Simulation summary

Task: estimate the DFT (PBE) result for CsMo2O6 in Fd-3m.
Answer: mean atomic volume 15.6 Å3/atom

Task: estimate the r2SCAN meta-GGA result for NiCuAl in #8 (+2.4% uniaxial strain along [001]).
Answer: DOS near EF (about ±0.2 eV) 0.486 states/eV per atom

Q: What does r2SCAN meta-GGA give for TaVCo₆ in #187?
A: The mean atomic volume is 11.1 Å3/atom.

Task: estimate the EAM (force field) result for CoAl3 in P4/mmm.
Answer: elastic stiffness coefficient c11 65.35 GPa, elastic stiffness coefficient c12 87.41 GPa, elastic stiffness coefficient c13 68.67 GPa, elastic stiffness coefficient c33 152.3 GPa and elastic stiffness coefficient c44 32.89 GPa

Q: What does B3LYP give for rock-salt GeTe?
A: The calculated lowest direct bandgap is 0.865 eV.

Q: What does TPSS give for BaSb2 in P6/mmm?
A: The lowest zone-centre optic mode frequency (negative when imaginary) is -63.43 1/cm.

Q: What does DFT (PBE) give for PtPb₃S₄ in #65?
A: The DOS near EF (about ±0.2 eV) is 0.336 states/eV per atom.

Q: What does rVV10 give for PbAlSiH in #156?
A: The density of states at the Fermi level is 0.132 states/eV per atom.